DFT results

Task: estimate the SCAN result for 3C-carborundum (remark: doubtful: it includes the strain energy of another functional's geometry).
Answer: energy difference ΔE with respect to the R3m phase 0.77 meV atom⁻¹